Simulation summary

crystal, symmetry, method, result
CaIn4Se7, Pmn21, r2SCAN+rVV10, formation energy per atom -0.9 eV per atom
Ni2PdF8, C2/m, r2SCAN+U, Ni 3d orbital occupancy per atom 8.1; barycentre of the filled part of the Ni 3d band referenced to the valence band edge Ev -1.85 eV; Pd 4d orbital occupancy per atom 7.6; barycentre of the filled part of the Pd 4d band referenced to the valence band edge Ev -3.48 eV; F 2p orbital occupancy per atom 5.6; barycentre of the filled part of the F 2p band referenced to the valence band edge Ev -2.95 eV
BaCaNiF7, P21/c, HSE06, calculated minimum vertical gap between the valence and conduction bands 3.33 eV
ScMgRhPd, F-43m, r2SCAN, shear modulus μ 27.4 GPa; Young modulus 76.7 GPa; Poisson's ratio 0.40; density 7.17 g/cm3; bulk modulus (K) 127 GPa; universal anisotropy factor AU 6.2
Cu4AlSi, Cmcm, r2SCAN, imaginary part of the interband dielectric function at 0.5 eV 99; imaginary part of the interband dielectric function at 0.75 eV 45; imaginary part of the interband dielectric function at 1 eV 23; imaginary part of the interband dielectric function at 1.25 eV 16; imaginary part of the interband dielectric function at 1.5 eV 13; imaginary part of the interband dielectric function at 2 eV 15
CsLiAg2Br4, I222, r2SCAN+rVV10, electron effective mass along the a axis 0.38 m₀; electron effective mass along [010] 0.45 m₀; effective mass of electrons along the crystallographic c axis 0.74 m₀
C8H11N7O5, P-1, r2SCAN+rVV10, ΔE(VB1–VB2) 0.00 eV
POF, Pna21, r2SCAN+rVV10, principal EFG component Vzz at the P site -16.2 ×10²¹ V/m²; η of the EFG at P 0.11; principal EFG component Vzz at the O site 12.1 ×10²¹ V/m²; η of the EFG at O 0.36; magnitude of CQ(O) 7.49 MHz; max. NQR freq. (O) 2.19 MHz
ThPo2Cl2, C2/m, r2SCAN+rVV10, free-carrier plasma frequency 3.62 eV; root mean square (RMS) electron velocity on the Fermi surface 8.92 ×10⁵ m/s; figure of merit ρ0λ 38.0 ×10⁻¹⁶ Ω m²; minimum plasma energy ħω_p 0.13 eV; maximum plasma frequency 5.55 eV; resistivity × MFP along the best axis 19.5 ×10⁻¹⁶ Ω m²
Ra3Ga3NbSi2O14, P321, r2SCAN, distance to the convex hull 0.0 meV per atom; energy of cohesion 5.80 eV per atom; density 6.13 g/cm3; heat of formation with spin-orbit effects included -2.827 eV per atom
Sc2Cu2Bi, P4/mbm, r2SCAN, principal EFG component Vzz at the Sc site -4.20 ×10²¹ V/m²; η of the EFG at Sc 0.20; magnitude of CQ(Sc) 22.3 MHz; max. NQR freq. (Sc) 4.77 MHz; principal EFG component Vzz at the Cu site 3.63 ×10²¹ V/m²; η of the EFG at Cu 0.07
Na2Sn3I8, C2/m, r2SCAN+rVV10, Sn 5s orbital occupancy per atom 2.0; barycentre of the filled part of the Sn 5s band referenced to the valence band edge Ev -5.35 eV; Sn 5p orbital occupancy per atom 1.7; I 5p orbital occupancy per atom 5.4; barycentre of the filled part of the I 5p band referenced to the valence band edge Ev -1.97 eV
HfZr5P6, C2/m, r2SCAN, bulk modulus B 143 GPa
K2La2SnS6, C2/m, r2SCAN, "Eg (r2SCAN, no SOC) 1.82 eV"
lead zirconate (PbZrO3), Cm, r2SCAN with spin–orbit coupling, r²SCAN energy gap with spin-orbit interaction 2.82 eV
Sr4IrGa3, Pmm2, r2SCAN, intensity reflection coefficient at 450 nm 45 %; intensity reflection coefficient at 550 nm 47 %; intensity reflection coefficient at 633 nm 44 %; intensity reflection coefficient at 650 nm 44 %